Within rVV10, ZrHf2S2Se4 (space group P3m1) (on the lattice of ZrPt2S2Se4) (remark: without LO-TO splitting) is found to have a top zone-centre optical mode of 312 1/cm. Within r2SCAN+rVV10+SOC, BeHgCd2S4 (space group R3m) is found to have a ΔH_f of -0.70 eV atom⁻¹.